DFT results

According to r2SCAN+rVV10, AgLaRaTe3 (space group Cmcm, No. 63) has a distance to the convex hull of 0.0 meV/atom, a cohesive energy of 4.30 eV per atom, a density of 6.73 g/cm3 and a heat of formation with spin-orbit effects included of -1.529 eV per atom.
According to r2SCAN+rVV10, LiNaBrCl (space group P63mc, No. 186) has an average electron effective mass of 0.42 mₑ.